Computed values

- CuSnCaO3 (P4mm): rev-vdW-DF2 formation energy -1.6 eV/atom
- AlGa4As2Sb3 (R3m): PBE formation energy -0.2 eV/atom
- 4H-SiC (P63mc): PBEsol (remark: doubtful: it includes the strain energy of another functional's geometry) formation energy -0.3 eV/atom; vs lab value: formation enthalpy = -66.6 kJ/mol (4H)
- PdCo2Fe3 (P-3m1): PBE formation energy 0.0 eV/atom
- Cd2Mg3Se2Te3 (Cm): r2SCAN formation energy -1.0 eV/atom
- ordered AlP0.5As0.5 (F-43m): PBEsol formation energy -0.5 eV/atom
- GeSb2S4 (R3m): LAK (remark: doubtful: it includes the strain energy of another functional's geometry) formation energy -0.2 eV/atom
- Ca2N (R-3m): PBE+D3(BJ) formation energy -0.8 eV/atom
- rutile titania (P42/mnm): PBE (remark: doubtful: it includes the strain energy of another functional's geometry) formation energy -3.0 eV/atom; vs lab value: formation enthalpy = -945 kJ/mol (rutile, 298.15 K)
- PtCoB (Ima2): MACE-MPA-0 (machine-learned potential) formation energy -0.1 eV/atom
- Al3Ga3InAs7 (Cm): rSCAN (remark: doubtful: it includes the strain energy of another functional's geometry) formation energy -0.5 eV/atom
- Sn2N2S (P63/mmc): PBE (remark: doubtful: it includes the strain energy of another functional's geometry) formation energy 0.3 eV/atom